Calculated properties

Calculations on Tc on Hf's site in monoclinic HfO2 (P21/c) (charge +1, spin 1, about C1 symmetry, nucleus: O with 1 Tc at 1.99 Å and 2 Hf at 2.09 Å, 1.99 Å from the atom with the most spin) with HSE yield an isotropic ¹⁷O hyperfine coupling a of -2.53 MHz, an axial ¹⁷O hyperfine coupling b (A∥ = a + 2b) of -3.06 MHz, a quadrupole coupling eQVzz/h of ¹⁷O of -4.25 MHz, a field-gradient asymmetry η of 0.45, a net spin on the atom (in its Voronoi cell) of 0.035 electrons and a net s spin on the atom (in its PAW sphere) of 0.001 electrons.